DFT results

Hf2Zr2CN3 [No. 166] by PET-OMat-S (machine-learned potential) → minimum optical phonon frequency ω_min at the Γ point (imaginary modes negative) 94.53 cm⁻¹
CuPTe2 [No. 115] by SevenNet-0 (machine-learned potential) → minimum optical phonon frequency ω_min at the Γ point (imaginary modes negative) 50.29 cm⁻¹
pyrite-type PtAs2 by DFT-PBE → minimum optical phonon frequency ω_min at the Γ point (imaginary modes negative) 97.53 cm⁻¹
TiO2 [No. 137], on the lattice of ZrO2 by DFT-PBEsol → minimum optical phonon frequency ω_min at the Γ point (imaginary modes negative) -142.3 cm⁻¹, mean electronic dielectric constant ε∞ 8.855, static refractive index n(0) averaged over directions 2.976, extraordinary minus ordinary refractive index -0.604; vs experiment: unstrained TiO2 (anatase, I41/amd): refractive index = 2.5 (rounded value); unstrained TiO2 (rutile, P42/mnm): electronic permittivity = 7.37 (weighted mean over directions), size of the birefringence = 0.287 (visible)
K2TaSbO6 [No. 225] by DFT-PBE → minimum optical phonon frequency ω_min at the Γ point (imaginary modes negative) 144.3 cm⁻¹
CrVP2 [No. 44] by MACE-MPA-0 (machine-learned potential) → minimum optical phonon frequency ω_min at the Γ point (imaginary modes negative) 170.7 cm⁻¹
InN, -2% biaxial strain in the (10-10) plane by PET-OMat-S (machine-learned potential) → minimum optical phonon frequency ω_min at the Γ point (imaginary modes negative) 86.02 cm⁻¹
ordered K0.5Na0.5F [No. 166], +6.75% shear strain between [11-20] and [0001] by DFT-PBEsol → minimum optical phonon frequency ω_min at the Γ point (imaginary modes negative) 116.8 cm⁻¹